Simulation summary

r2SCAN on HSE06 geometries gives Ga-site K in wurtzite gallium nitride (charge -1, spin 1/2, about Cs symmetry, nucleus: Ga with 4 N at 1.94 to 1.95 Å, 3.27 Å from the atom with the most spin) (remark: the isotropic part lacks core polarization; in a test radical the isotropic part was over 25% off the all-electron value) an A_iso(⁶⁹Ga) of -6.07 MHz and a Ga-69 dipolar hyperfine constant A_dip (A∥ = A_iso + 2A_dip) of 0.56 MHz.